Computed values

| Compound | Space group | System | Functional | Remark | Result | lab value |
|---|---|---|---|---|---|---|
| Li2PbGeSe4 | I-42m | - | r²SCAN | - | unit cell dimension a 6.864 Å; c-axis length 8.148 Å; theoretical density 5.273 g/cm3; ⟨d_NN⟩ 2.518 Å | - |
| orthorhombic Al4AuRhY2 | Amm2 | - | PBEsol+DMFT | - | maximum PM-phase persistent d-shell moment 0.022 μB; largest instantaneous d-shell magnetic moment 1.140 μB; quasiparticle mass renormalization 1.010 | - |
| Au2Al2Se3Te | C2 | at 4 GPa | DD-r2SCANH | - | calculated min. direct gap 2.431 eV | - |
| tetragonal AgAl6Ti | P4/mmm | - | HISS | without LO-TO splitting | maximum zone-center phonon frequency (no LO-TO splitting) 323 1/cm | - |
| alpha-Ta2C | P-3m1 | +3.6% shear strain between [11-20] and [1-100] | r²SCAN | - | DOS near E_F (about ±0.2 eV) 0.229 states/eV per atom; E_strained − E_unstrained 9.231 meV/atom; τ 5.904 GPa | - |
| rhombohedral KLi6O6P | R-3m | - | PBEsol | - | ΔE_f -1.98 eV atom⁻¹ | - |
| TiHfNi | Fmmm | - | PBEsol | - | volume per atom 15.8 Å³/atom | - |
| monoclinic AgO2Y | C2/m | - | r²SCAN | - | volume per atom 16.5 Å³/atom | - |
| orthorhombic P3Y2Zr | Fmmm | - | HISS | - | calculated electronic band gap 0.00 eV | - |
| tetragonal HfRh4SiZn2 | P4/mmm | - | r²SCAN | - | ΔE_f -0.83 eV atom⁻¹ | - |
| orthorhombic Lu3P6YZr2 | Amm2 | (010)-plane biaxial strain: -0.75% | r²SCAN | - | lowest q = 0 optical phonon frequency ν_opt (minus sign if imaginary) 82.54 1/cm | - |
| orthorhombic CdPbSe2 | Pmc21 | - | r²SCAN | - | theoretical density 5.994 g/cm3; ⟨d_NN⟩ 2.703 Å; unit cell dimension a 4.340 Å; unit-cell edge length b 9.216 Å; c-axis length 6.615 Å; average Pb-site bond length (4 nearest neighbors) 3.004 Å | - |
| hexagonal NaPSn | P63mc | - | rev-vdW-DF2 | - | lowest q = 0 optical phonon frequency ν_opt (minus sign if imaginary) 36.83 1/cm | - |
| tetragonal FK2RbTe | P4/mmm | - | DD-r2SCANH | - | calculated min. direct gap 4.149 eV | - |
| orthorhombic bromine monochloride (BrCl) | Cmcm | - | r2SCAN+D3(BJ) | doubtful: it relaxed to a cell whose proportions differ from the given one's by over 8% | volume per atom 29.0 Å³/atom | - |
| cubic BBeZn | F-43m | - | r²SCAN | - | DOS near E_F (about ±0.2 eV) 0.256 states/eV per atom; Fermi velocity averaged over the Fermi surface 10.40 10⁵ m/s; direction-averaged Drude plasma frequency 8.740 eV; ρ_0λ averaged over transport directions 6.977 10⁻¹⁶ Ω m² | - |
| rhombohedral CaNi4O8 | R-3m | -1.5% strain applied along the [0001] axis | v2-sregTM | - | net spin moment 0.15 μ_B/atom | - |
| tetragonal NiTa3 | P4/mmm | - | HSE06 | - | lowest q = 0 optical phonon frequency ν_opt (minus sign if imaginary) 104.6 1/cm | - |
| tetragonal NiPd2 | I4/mmm | - | HSE06 | - | volume per atom 14.0 Å³/atom | - |
| tetragonal AcCsF4 | P4/mmm | - | rSCAN | - | ΔE_f -4.02 eV atom⁻¹ | - |
| Co2GaGe2 | P-3m1 | - | SevenNet-l3i5 (machine-learned potential) | - | ΔE_f -0.23 eV atom⁻¹ | - |
| cubic Be3Se4Zn | P-43m | - | LDA | - | volume per atom 17.7 Å³/atom | - |
| tetragonal MoO6TaV | P42nm | - | PBEsol+DMFT | not the ground state | maximum PM-phase persistent d-shell moment 1.954 μB; largest instantaneous d-shell magnetic moment 2.191 μB | - |
| monoclinic PtS4Se2Sn2 | C2/m | (100)-plane biaxial strain: -1% | r2SCAN+D3(BJ) | - | unit cell dimension a 13.21 Å; unit-cell edge length b 3.647 Å; c-axis length 8.759 Å; theoretical density 5.852 g/cm3; ⟨d_NN⟩ 2.483 Å; distance from sulfur to the closest atom in its first coordination shell 2.389 Å | - |
| tetragonal CoNiPtSc3 | I4/mmm | - | r²SCAN | doubtful | highest zone-center phonon frequency of the computed cell 287.2 1/cm; formation energy referenced to the P4/mmm phases of Sc3CoNi2 and Sc3CoPt2 -12.12 meV/atom | - |
| zinc-blende gallium nitride | F-43m | +2.25% strain applied along the [111] axis | WC | - | calculated min. direct gap 1.490 eV | unstrained GaN (zincblende, F-43m): band gap 3.23 eV (direct, modulated photoreflectance) |
| Ag2ZnF4 | I-4 | - | SevenNet-0 (machine-learned potential) | - | bulk modulus 17 GPa | - |
| rhombohedral Ga2N5Sc3 | R-3m | - | HSE06 | - | calculated electronic band gap 2.04 eV | - |
| monoclinic AlCaNi3Zn | P2/m | - | PBEsol | - | ΔE_f -0.35 eV atom⁻¹ | - |
| monoclinic As3Be2PSn2 | C2 | - | r²SCAN | - | lowest q = 0 optical phonon frequency ν_opt (minus sign if imaginary) 87.92 1/cm | - |
| monoclinic NbPd8Pt2Ta | C2/m | uniaxial [100] strain of +4.5%, laterally clamped | r²SCAN | without LO-TO splitting | maximum zone-center phonon frequency (no LO-TO splitting) 191 1/cm | - |
| tetragonal AuHfTi | P4/nmm | - | HSE06 | - | lowest q = 0 optical phonon frequency ν_opt (minus sign if imaginary) 63.43 1/cm | - |